First-principles data

Compound; Space group; Functional; DOS at the Fermi level [per eV per atom]
Hf2NiRhCu2Al2; P-4m2; r2SCAN; 0.54
Sc4GeN3; P6_3/mmc; r2SCAN; 0.14
NaAg2Np3S8; R3m; r2SCAN+rVV10; 0.21
Ag4Au7Al; P-3m1; r2SCAN; 0.27
Hf4GaAsN2; P-6m2; r2SCAN; 0.33
NiPd3Sn6; P21/c; r2SCAN; 0.38
RbCr2SnO8; C2/m; r2SCAN+U; 0.24
Sr2NiScPO3; P4/nmm; r2SCAN; 0.18
TaVP4; Cm; r2SCAN; 0.055
ScMgSn4; I4/mcm; r2SCAN; 0.54
La2MgIr4Si3; P-4m2; r2SCAN; 0.65
Ba3CrS5; P6_3/mcm; r2SCAN; 0.066
Ti6MoCo; I4/mmm; r2SCAN; 1.02
Zr2Ni9Zn; P4/mmm; r2SCAN; 0.42
La6Sb3As2Te; C2/m; r2SCAN+rVV10; 0.22
LaMg11Ag; C2/m; r2SCAN; 0.38
Ca2Mn3CuGe4; P-4m2; r2SCAN; 0.25
Sc4HfAl2; R-3m; r2SCAN; 0.87
Ac2AgIrO8; P-1; r2SCAN; 0.082
V2WCr; P4/mmm; r2SCAN; 0.91
VHSe; P2_1/m; r2SCAN+rVV10; 0.14
MnZn; P4/nmm; r2SCAN; 0.40
Sr3Pt2; R-3; r2SCAN; 0.39
tetragonal chromium monoboride; I4_1/amd; r2SCAN; 0.47
CaPd2Sn2; C2/m; r2SCAN; 0.32
Ni8Si2P; Immm; r2SCAN; 0.47
HfNiAuAl; P-3m1; r2SCAN; 0.43
Ni4Cu7Zn; P-1; r2SCAN; 0.59
ScFeGa; Amm2; r2SCAN; 0.39
Y4Co7Si6; Im-3m; r2SCAN; 0.61
Sr3Ca4Sn3N2; Cmmm; r2SCAN; 0.16
CaAg10In2; Fmmm; r2SCAN; 0.29